Simulation summary

Q: What does r2SCAN+rVV10 with HSE06 band edges give for a selenium-on-sulfur antisite (Se_S) in ordered SrSe0.75S0.25 (P4/mmm) (in the growth that favours it most)?
A: The defect formation energy at mid-gap is -0.09 eV.

Task: estimate the r2SCAN with HSE06 band edges result for the cadmium vacancy (V_Cd) in Cu2CdSnSe3S (Cm) (in the growth that favours it most) (remark: further charges may be stable).
Answer: defect formation energy at mid-gap 1.35 eV